r2SCAN+rVV10 run on (B, Gd) co-doped layered hexagonal AlN with 8.33% B and 8.33% Gd on the cation sites, layers held flat, stress-free, one quasi-random Al40B4Gd4N48 cell finished: effective coordination number of Al = 4.2, mean bond length at Al sites = 1.934 Å, effective coordination number of B = 3.0, mean bond length at B sites = 1.554 Å, effective coordination number of Gd = 4.4, mean bond length at Gd sites = 2.217 Å
r2SCAN+rVV10 run on rocksalt-structured AlN with 16.7% of its cation sites taken by In and 16.7% by Y, stress-free, one quasi-random Al32In8Y8N48 cell finished: effective coordination number of Al = 5.2, mean bond length at Al sites = 2.048 Å, effective coordination number of Y = 5.8, mean bond length at Y sites = 2.309 Å, effective coordination number of In = 5.5, mean bond length at In sites = 2.239 Å
r2SCAN+rVV10 run on (Zn, Hf) co-doped layered hexagonal AlN with 8.33% Zn and 8.33% Hf on the cation sites, layers held flat, clamped to the wurtzite phase's (0001) plane at -2% biaxial strain, one quasi-random Al40Zn4Hf4N48 cell finished: effective coordination number of Al = 3.2, mean bond length at Al sites = 1.787 Å, effective coordination number of Zn = 3.1, mean bond length at Zn sites = 1.883 Å, effective coordination number of Hf = 3.9, mean bond length at Hf sites = 1.977 Å
r2SCAN+rVV10 run on layered hexagonal (held flat) AlN with Ca on 8.33% of the cation sites and Zr on 8.33% of the cation sites, clamped to the wurtzite phase's (0001) plane at -1% biaxial strain, one quasi-random Al40Ca4Zr4N48 cell finished: effective coordination number of Al = 3.3, mean bond length at Al sites = 1.816 Å, effective coordination number of Ca = 4.4, mean bond length at Ca sites = 2.159 Å, effective coordination number of Zr = 4.1, mean bond length at Zr sites = 2.034 Å
r2SCAN+rVV10 run on polar orthorhombic (Pca21) ZrO2 with Al on 6.25% of the cation sites and Cl on 3.12% of the anion sites, stress-free, one quasi-random Zr30Al2O62Cl2 cell finished: effective coordination number of Al = 5.3, mean bond length at Al sites = 1.926 Å, effective coordination number of Zr = 6.4, mean bond length at Zr sites = 2.138 Å, effective coordination number of O = 3.2, mean bond length at O sites = 2.120 Å
r2SCAN+rVV10 run on polar orthorhombic (Pca21) ZrO2 with Al on 3.12% of the cation sites and H on 1.56% of the anion sites, stress-free, one quasi-random Zr31AlO63H cell finished: effective coordination number of Al = 5.8, mean bond length at Al sites = 1.955 Å, effective coordination number of Zr = 6.7, mean bond length at Zr sites = 2.141 Å, effective coordination number of O = 3.4, mean bond length at O sites = 2.134 Å